DFT results

crystal; symmetry; functional; result
RaMnPoO6; P312; DFT (r2SCAN); "calculated Eg^dir 1.65 eV; calculated E_gap with SO coupling 1.60 eV"
RbNpSe2; R-3m; hybrid DFT (HSE06); calculated Eg^dir 1.67 eV
HgPaCl4; Imma; hybrid DFT (HSE06); calculated Eg^dir 2.23 eV
K2TiCl4F; P4/mmm; r2SCAN+U+rVV10; calculated Eg^dir 1.94 eV